Simulation summary

At the transition-state theory on optB88-vdW//r²SCAN+rVV10 (no better than guessing on published processes) level, the initial uptake of MoO2Cl2 after the inhibitor (dimethylamino)trimethylsilane (100 Pa; a full layer wherever it stays) on Si(100)-(2×1), with one OH and one H on each dimer, and every OH on the same side of the row versus amorphous HfO2 with 6.7 OH per nm² (precursor at 10 Pa) (remark: r2SCAN+rVV10 missed its lab check on sticking probabilities; first steps on ideal surfaces, not a film's selectivity; one patch of a glass that a learned potential made; this approach missed its lab check on selectivity; uptake on hydroxylated Si may be too low) shows a log10 of the uptake rate on hydroxylated Si over that on HfO2 (250 °C) of -21.4.